Computed values

| crystal | space group | method | harmonic mean of the directional hole effective masses [m₀] |
|---|---|---|---|
| MgY2O4 | Cmcm | PBEsol+U | 1.095 |
| SrMg2PAs | P3m1 | r2SCAN | 0.339 |